Computed values

Compound, Symmetry, System, Theory, Remark, Result
iridium monosilicide, No. 62, "substitutional bismuth on the silicon site (Bi_Si), chemical-potential range limited by precipitation of the pure elements or by vacancies forming spontaneously, without other compounds as competing phases", optB86b-vdW on r²SCAN geometries, not checked against measurements, "solution energy (Ir-rich, Bi from bulk Bi) 1.39 eV; solution energy (Si-rich, Bi from bulk Bi) 2.68 eV"
titanium aluminide, No. 123, "Br trapped at a vacancy of Al, 8 Ti and 4 Al around the Br atom, energy to form the vacancy counted, Br2 gas as the Br source, removed Al placed in a pure Al reservoir", r²SCAN+rVV10 on rescaled r²SCAN geometries, "not checked against measurements; run without spin, though r2SCAN would give the crystal moments", solution energy (without zero-point energy) 2.10 eV; solution energy (with zero-point energy from r2SCAN) 2.11 eV
Au_i in amorphous Si2N2O, -, "net charge -1, Fermi energy at midgap, cell average over ground-state sites", r²SCAN, not checked against measurements; a learned potential made the glass, solution energy (against bulk Au) 1.61 eV; solution energy (against a free Au atom) -1.82 eV
Sn_i in amorphous Zr2Al2O7, -, "net charge +4, Fermi energy at midgap, cell average over ground-state sites", r²SCAN, not checked against measurements; a learned potential made the glass, solution energy (against bulk Sn) 1.39 eV; solution energy (against a free Sn atom) -1.74 eV
copper dialuminide, No. 140, "substitutional osmium on the aluminum site (Os_Al), chemical-potential range limited by precipitation of the pure elements or by vacancies forming spontaneously, without other compounds as competing phases", r²SCAN, not checked against measurements, "solution energy (Cu-rich, Os from bulk Os) 0.31 eV; solution energy (Al-rich, Os from bulk Os) 0.55 eV"
Ti, P63/mmc, Bi on Ti's site, optB86b-vdW on r²SCAN geometries, not checked against measurements, solution energy (against bulk Bi) -0.13 eV
Ca_i in amorphous La2Si2O7, -, "net charge +2, Fermi energy at midgap, cell average over ground-state sites", r²SCAN+rVV10 on r²SCAN geometries, not checked against measurements; a learned potential made the glass, solution energy (against bulk Ca) -4.72 eV; solution energy (against a free Ca atom) -6.95 eV
RuSi, Pm-3m, K on Ru's site, RPBE on r²SCAN geometries, not checked against measurements; may not be converged with the cell's size, solution energy (against bulk K and bulk Ru) 7.63 eV
Co_i in amorphous Zr2Al2O7, -, "net charge -1, Fermi energy at midgap, cell average over ground-state sites", HSE06 on r²SCAN geometries, not checked against measurements; a learned potential made the glass, solution energy (against a free Co atom) 0.70 eV
Nb4N3, No. 139, "substitutional tin on the nitrogen site (Sn_N), most stable of the symmetry-inequivalent sites", optB86b-vdW on r²SCAN geometries, not checked against measurements, solution energy (against bulk Sn and N2) 9.74 eV
an extra Ir atom in hydrogenated amorphous carbon (a-C:H) with 36% H, -, "charge 0, mean over cells' lowest sites", r²SCAN, not checked against measurements; the glass is a bond-switching model; charge or spin leaves the guest in some cells, solution energy (against bulk Ir) 1.97 eV; solution energy (against a free Ir atom) -5.13 eV
trimolybdenum silicide, No. 223, "substitutional germanium on the molybdenum site (Ge_Mo), chemical-potential range limited by precipitation of the pure elements or by vacancies forming spontaneously, without other compounds as competing phases", RPBE on r²SCAN geometries, not checked against measurements, "solution energy (Mo-rich, Ge from bulk Ge) 1.97 eV; solution energy (Si-rich, Ge from bulk Ge) 1.57 eV"
tantalum disilicide, No. 180, "substitutional beryllium on the silicon site (Be_Si), chemical-potential range limited by precipitation of the pure elements or by vacancies forming spontaneously, without other compounds as competing phases", r²SCAN, not checked against measurements, "solution energy (Ta-rich, Be from bulk Be) -0.26 eV; solution energy (Si-rich, Be from bulk Be) 0.43 eV"
an extra Ge atom in silicon-rich hydrogenated amorphous silicon nitride (SiN:H) with 13% H, -, "charge +4, Fermi level at mid-gap, mean over cells' lowest sites", r²SCAN+rVV10 on r²SCAN geometries, not checked against measurements; the glass is a bond-switching model, solution energy (against bulk Ge) 7.27 eV; solution energy (against a free Ge atom) 3.21 eV
TaN, P-6m2, "Zn on N's site, rich limits set by the pure elements or spontaneous vacancies, ignoring other compounds", PBEsol on r²SCAN geometries, not checked against measurements; may not be converged with the cell's size, "solution energy (Ta-rich, Zn from bulk Zn) 6.63 eV; solution energy (N-rich, Zn from bulk Zn) 9.30 eV"
zirconium disilicide, No. 63, ruthenium interstitial (Ru_i), RPBE on r²SCAN geometries, not checked against measurements, solution energy (against bulk Ru) -0.78 eV
RuTi, No. 221, substitutional hafnium on the titanium site (Hf_Ti), r²SCAN, not checked against measurements, solution energy (against bulk Hf and bulk Ti) 0.25 eV
Ta4N5, I4/m, "Be on Ta's site, rich limits set by the pure elements or spontaneous vacancies, ignoring other compounds", PBEsol on r²SCAN geometries, not checked against measurements, "solution energy (Ta-rich, Be from bulk Be) 1.78 eV; solution energy (N-rich, Be from bulk Be) -1.05 eV"
"boron-doped amorphous silica (4 B per 15 Si, Si30B8O72 supercell)", -, "one HF molecule, min.-energy site, 1 cell, d(center–nearest atom) = 2.7 Å in pristine glass, min. contact d(H···O) = 1.73 Å", r²SCAN+rVV10, not checked against measurements; the glass is a bond-switching model, "solution energy (from the free gas, negative if bound) -0.57 eV; zero-point correction to the solution energy 0.07 eV"
added silver atom in amorphous SiOₓ at x = 1.5, -, "net charge -1, Fermi energy at midgap, cell average over ground-state sites", r²SCAN, not checked against measurements; the glass is a bond-switching model, solution energy (against bulk Ag) 2.74 eV; solution energy (against a free Ag atom) -0.14 eV
Ti2AlN, P63/mmc, Rh on N's site, optB86b-vdW on r²SCAN geometries, not checked against measurements, solution energy (against bulk Rh and N2) 7.38 eV
TiTaN2, No. 141, "substitutional manganese on the tantalum site (Mn_Ta), alloy with an ordered atomic arrangement", r²SCAN, not checked against measurements, solution energy (against bulk Mn and bulk Ta) 0.56 eV
amorphous Y2O3, -, "one H2 molecule, at one cell's lowest site, centred 1.78 Å from the nearest atom of the undisturbed glass, closest contact H to O 1.99 Å", rev-vdW-DF2 on r²SCAN+rVV10 geometries, "not checked against measurements; a learned potential made the glass; bonds of the glass change; for the intact gas, which may also react with the glass; counted from a lower form of the glass", "solution energy (from the free gas, negative if bound) 0.07 eV"
trinickel silicide, No. 221, "substitutional gold on the silicon site (Au_Si), chemical-potential range limited by precipitation of the pure elements or by vacancies forming spontaneously, without other compounds as competing phases", optB86b-vdW on r²SCAN geometries, not checked against measurements, "solution energy (Ni-rich, Au from bulk Au) 1.13 eV; solution energy (Si-rich, Au from bulk Au) 2.94 eV"